First-principles data

TmAsS [Pnma, #62] by r2SCAN => formation energy from the elements -1.77 eV/atom
ordered Hf0.5Zr0.5O2 [Cmmm, #65] by PBE0 => calculated VBM–CBM gap 6.14 eV
Ga2ZnGeN4 [I-42m, #121] by r2SCAN => compression modulus 192 GPa
MoTeSe [P6_3mc, #186] by optB86b-vdW => formation energy from the elements -0.45 eV/atom
Y2Ir3Ge5 [Ibam] by r2SCAN => total magnetic moment per atom 0.00 μB per atom
NiCs2Te2 [Cmmm, #65], temperature: 600, bands: hse06, doping: 21 by r2SCAN's bands fitted to HSE06's (with spin-orbit coupling) => bandgap of the input band structure (HSE06 with spin-orbit coupling, negative if the bands overlap) 1.40 eV
B5PS [P6_3mc, #186] by r2SCAN => D_calc 2.62 g/cm3, E_compound − E_competing phases 85 meV per atom, E_coh 5.63 eV/atom
NiCoSi4 [R-3m, #166] by r2SCAN => compression modulus 188 GPa
Sr3NdGe4O12 [P4/mmm] by r2SCAN+rVV10 => formation energy from the elements -2.56 eV/atom
AlFe5S8(2 1 0) slab [F-43m, #216], no spin by PBEsol => specific surface energy 1.00 J/m2
InNaSb3As [Pnma, #62] by r2SCAN => D_calc 5.17 g/cm3, E_compound − E_competing phases 9 meV per atom, E_coh 2.60 eV/atom
Ti3Mn4Co5Ge4 [R3m] by r2SCAN => G-modulus 111 GPa, Young's modulus E 274 GPa
Ag2TaNbO6 [R3] by r2SCAN+rVV10 with the gap of HSE06, with independent particles => k (film, λ = 193 nm) 1.29, optical constant n of the film at a wavelength of 193 nm 2.41
ordered Ba0.2Ca0.8Se [R-3m, #166] by r2SCAN => compression modulus 48 GPa
HfAs2O7 [P6_3/m, #176] by a calculation of effective masses (r2SCAN on HSE06's structure, without spin-orbit coupling) => electron DOS mass 1.39 m_0, density of states effective mass of holes mdh 12.25 m_0, mean hole effective mass mh* 6.82 m_0, minimum energy separation to the next conduction band for states near the CBM 0.63 eV, minimum directional electron effective mass 0.49 m_0, maximum directional electron effective mass 0.76 m_0
AlLi3 [Pm-3m, #221] by r2SCAN => intermediate-to-maximum principal plasma frequency ratio 1, fraction of incident solar radiation absorbed by a flat surface 14 %, daylight transmittance at a film thickness of 10 nm 45 %, plasmonic figure of merit −ε′/ε″ at 633 nm 3.23, reflectance at 633 nm 88 %, difference in %R between polarizations (λ = 633 nm) 0 points
Sn4Pa [I4/m, #87] by r2SCAN => mean atomic volume 25.7 Å^3/atom
W2Hf2Ba5O15 [P-3m1, #164] by r2SCAN => mean atomic volume 14.3 Å^3/atom
MgHfB2O6 [R-3, #148] by HSE06 => calculated VBM–CBM gap 6.79 eV
Ir3AgO8(3 1 0) slab [Cmmm, #65] by r2SCAN => specific surface energy 1.22 J/m2
TlAsSe2 [Cc, #9] by MPB, on r2SCAN+rVV10 with the gap of HSE06 => minimum pitch between two waveguides at 1550 nm 988 nm
Ga2Pd [Fm-3m, #225] by r2SCAN => compression modulus 111 GPa
Ir6RuV [Immm, #71] by r2SCAN => formation energy from the elements -0.25 eV/atom
Li3SrTa4O12 [Im-3], (211) surface by r2SCAN+rVV10 => specific surface energy 1.55 J/m2
AlScO3(11-20) slab [P6_3cm, #185] by r2SCAN => specific surface energy 1.23 J/m2
MgNb4Se8 [F-43m], temperature: 300 by Boltzmann equation in r2SCAN => average κL at 300 K (BTE, r2SCAN) 5.94 W/(m·K), κ_lat along the lowest-conductivity axis (T = 300 K, BTE, r²SCAN) 5.94 W/(m·K), ratio of maximum to minimum directional lattice thermal conductivity at 300 K from the Boltzmann transport equation with the r2SCAN functional 1.00, ⟨Γ/ω⟩ (phonon BTE, r2SCAN, 300 K) 0.83 %, proportion of κL due to wave-like phonon tunnelling at 300 K (Boltzmann equation, r2SCAN) 1.88 %
AlKH4 [Pnma, #62] by r2SCAN+rVV10 => D_calc 1.32 g/cm3, E_compound − E_competing phases -34 meV per atom, E_coh 2.61 eV/atom; vs measured: density 1.24 g/cm³
Zn4SeS3 [Amm2] by HSE06 => calculated minimum direct energy gap 3.10 eV, calculated band-gap energy (incl. SOC) 3.03 eV
Re2MoTa(3 3 1) slab [Fm-3m, #225] by r2SCAN => vacuum work function 4.42 eV
CuSi2P3 [P3_1, #144], carriers: electrons by HSE06 with spin-orbit coupling where it matters, over all directions => CBM effective mass 0.37 m_0
WBaO4-II by r2SCAN => D_calc 7.18 g/cm3, E_compound − E_competing phases 35 meV per atom, E_coh 6.40 eV/atom; vs measured: WBaO4 (tetragonal, I41/a): density 6.4 g/cm³
Mo6ZrO20 [C2/m, #12] by rev-vdW-DF2 => total magnetic moment per atom 0.00 μB per atom